According to PBE+D3(BJ), a neutral missing bismuth atom (site 1 of 2) in BiScSTe₂ (R3m, rhombohedral) (pure-element reservoirs, 30-atom supercell) has an E_f of 1.38 eV.
According to r2SCAN+D3(BJ)-ATM+SOC, a neutral Te interstitial in Mo3S4SeTe (Cm) (27-atom cell, from the pure elements) (remark: doubtful: it includes the strain energy of another functional's geometry) has an E_f of 5.05 eV.